Simulation summary

Calculations on Gd₂Ti₂O₇ pyrochlore with r²SCAN yield a ρ of 6.58 g/cm^3, an E_compound − E_competing phases of -7 meV per atom and an E_coh per atom of 6.98 eV atom⁻¹. In experiments on Gd2Ti2O7 (Fd-3m), the density is 6660 kg/m³.